Al2Ir3Mn(10-10) surface (P-3m1, no. 164), film thickness 3.7 Å / DFT-PBEsol / γ_surf 2.8 J m⁻²